Simulation summary

crystal & system & functional & remark & log10(kf/s⁻¹) at 300 °C starting from the adsorbed pre-reaction complex & log10(kf/s⁻¹) at 400 °C starting from the adsorbed pre-reaction complex \\
\hline
α-cristobalite SiO2(101) with 4.9 single silanols per nm² & reaction O-Si(SiCl3)Cl2* + iPrOH → O-Si(SiCl3)Cl(OiPr)* + HCl (co-reactant's ligand exchange; following O-H* + Si2Cl6 → O-Si(SiCl3)Cl2* + HCl; the grafted Si is bonded to one O of the surface; SiCl3 = trichlorosilyl), 1.63 nm² cell & transition-state theory on HSE06-D3(BJ)//r2SCAN+rVV10 & r2SCAN+rVV10 missed its lab check on barriers; a higher saddle may lie on the way & 5.8 & 6.6 \\